First-principles data

Calculations on a Ga atom (bonded to 4 O; 3.81 Å from the defect) at interstitial H (charge -1; as H on metal; nearest metals Zn at 1.7 Å, Zn at 1.8 Å, Ga at 3.1 Å, Zn at 3.1 Å and Ga at 3.2 Å) in non-crystalline In–Ga–Zn oxide with [In]:[Ga]:[Zn] = 3:2:1 with HSE06 on r2SCAN geometries (remark: such values missed their lab check; a learned potential made the glass; usually not the lowest form at this charge; the sign means little, as η is near 1) yield a C_Q(⁷¹Ga) of -11.3 MHz.
With LAK on r2SCAN geometries, we obtain for a Ga atom (bonded to 4 O; 2.55 Å from the defect) at interstitial H (charge -1; as a hydroxyl; nearest metals Zn at 2.3 Å, Ga at 2.5 Å, In at 2.7 Å, In at 3.0 Å and Ga at 3.1 Å) in non-crystalline In–Ga–Zn oxide with [In]:[Ga]:[Zn] = 2:3:1 (remark: such values missed their lab check; a learned potential made the glass; it may ionize in a larger cell; metals trap two of the electrons, and in HSE06 such forms are almost never as stable as charge +1; includes a lasting rearrangement of the glass) a C_Q(⁷¹Ga) of 13.2 MHz.
Calculations on a Ga atom (bonded to 4 O at 1.85 to 1.89 Å) in amorphous In-Ga-O with In:Ga = 1:5 (defect-free, quenched sample 4) with HSE06 on r2SCAN geometries (remark: such values missed their lab check; a learned potential made the glass; the sign means little, as η is near 1) yield a C_Q(⁷¹Ga) of -12.5 MHz.
With HSE06 on r2SCAN geometries, we obtain for a Ga atom (bonded to 4 O; 3.15 Å from the defect) at an O vacancy holding one H (charge +1; as H on metal; the missing O was bonded to 2 Ga and 1 Zn; nearest metals Ga at 1.6 Å, Zn at 2.4 Å, Ga at 2.4 Å, Ga at 3.1 Å and Ga at 3.1 Å) in amorphous Ga-Zn-O with Ga:Zn = 2:1 (remark: such values missed their lab check; a learned potential made the glass) a C_Q(⁷¹Ga) of 16.6 MHz.
Calculations on a Ga atom (bonded to 4 O; 3.47 Å from the defect) at an O vacancy holding one H (charge +1; as H on metal; the missing O was bonded to 1 Ga and 2 Zn; nearest metals Ga at 1.7 Å, Zn at 2.0 Å, Zn at 2.1 Å, Ga at 3.0 Å and Zn at 3.4 Å) in amorphous Ga-Zn-O with Ga:Zn = 1:2 with DFT (r2SCAN) (remark: such values missed their lab check; a learned potential made the glass) yield a C_Q(⁷¹Ga) of 8.4 MHz and a quadrupolar asymmetry parameter η_Q of 0.88.
Calculations on a Ga atom (bonded to 4 O at 1.81 to 1.91 Å) in amorphous Ga-Zn oxide (Ga:Zn = 5:1) (defect-free, quenched sample 7) with DFT (r2SCAN) (remark: such values missed their lab check; a learned potential made the glass) yield a C_Q(⁷¹Ga) of -22.9 MHz and a quadrupolar asymmetry parameter η_Q of 0.34.
With HSE06 on r2SCAN geometries, we obtain for a Ga atom (bonded to 4 O; 3.93 Å from the defect) at interstitial H (charge -1; as a hydroxyl; nearest metals Ga at 2.4 Å, Ga at 2.6 Å, In at 2.6 Å, Ga at 2.7 Å and In at 3.0 Å) in amorphous In-Ga-O with In:Ga = 1:2 (remark: such values missed their lab check; a learned potential made the glass; metals trap two of the electrons, and in HSE06 such forms are almost never as stable as charge +1) a C_Q(⁷¹Ga) of 19.7 MHz.
With LAK on r2SCAN geometries, we obtain for a Ga atom (bonded to 6 O; 3.80 Å from the defect) at an O vacancy with one H 2.4 Å away (charge -1; as H on metal; the missing O was bonded to 1 In, 1 Ga and 2 Zn; the metals nearest to the vacant site are Zn at 1.5 Å, Zn at 1.6 Å, In at 2.0 Å, Ga at 3.0 Å and Ga at 3.6 Å) in non-crystalline In–Ga–Zn oxide with [In]:[Ga]:[Zn] = 1:1:2 (remark: such values missed their lab check; a learned potential made the glass; it may ionize in a larger cell; metals trap two of the electrons, and in HSE06 such forms are almost never as stable as charge +1; includes a lasting rearrangement of the glass) a C_Q(⁷¹Ga) of 14.9 MHz.
With LAK on r2SCAN geometries, we obtain for a Ga atom (bonded to 5 O; 3.24 Å from the defect) at an O vacancy holding one H (charge +1; as H on metal; the missing O was bonded to 1 In, 1 Ga and 1 Zn; nearest metals Ga at 1.9 Å, In at 2.1 Å, Zn at 2.2 Å, Ga at 3.5 Å and Zn at 3.6 Å) in non-crystalline In–Ga–Zn oxide with [In]:[Ga]:[Zn] = 1:4:1 (remark: such values missed their lab check; a learned potential made the glass) a C_Q(⁷¹Ga) of -10.9 MHz.
With LAK on r2SCAN geometries, we obtain for a Ga atom (bonded to 4 O; 3.36 Å from the defect) at interstitial H (charge -1; as H on metal; nearest metals Zn at 1.6 Å, Zn at 1.8 Å, Ga at 3.1 Å, Ga at 3.2 Å and Zn at 3.3 Å) in amorphous Ga-Zn-O with Ga:Zn = 1:1 (remark: such values missed their lab check; a learned potential made the glass; usually not the lowest form at this charge) a C_Q(⁷¹Ga) of 16.2 MHz.
Calculations on a Ga atom (bonded to 4 O; 3.67 Å from the defect) at an O vacancy with one H 2.4 Å away (charge -1; as H on metal; the missing O was bonded to 4 Ga; the metals nearest to the vacant site are Ga at 1.2 Å, Ga at 1.5 Å, Ga at 3.2 Å, Ga at 3.4 Å and Ga at 3.4 Å) in amorphous Ga₂O₃ (a-Ga₂O₃) with HSE06 on r2SCAN geometries (remark: such values missed their lab check; a learned potential made the glass; metals trap two of the electrons) yield a C_Q(⁷¹Ga) of 15.7 MHz.
Calculations on a Ga atom (neighbours O at 1.89, 1.90, 1.92 and 1.92 Å; H at 1.74 Å; nearest metal In at 2.97 Å; 1.74 Å from the defect) at interstitial H (charge -1; as H on metal; nearest metals Ga at 1.7 Å, In at 1.9 Å, Ga at 2.9 Å, Ga at 3.0 Å and In at 3.5 Å) in amorphous In-Ga-O with In:Ga = 1:1 with DFT (r2SCAN) (remark: such values missed their lab check; a learned potential made the glass; usually not the lowest form at this charge) yield a C_Q(⁷¹Ga) of 9.7 MHz and a quadrupolar asymmetry parameter η_Q of 0.34.
Calculations on a Ga atom (bonded to 4 O at 1.82 to 1.86 Å) in amorphous In-Ga-Zn oxide (In:Ga:Zn = 1:2:1) (defect-free, quenched sample 7) with HSE06 on r2SCAN geometries (remark: such values missed their lab check; a learned potential made the glass) yield a C_Q(⁷¹Ga) of 12.1 MHz.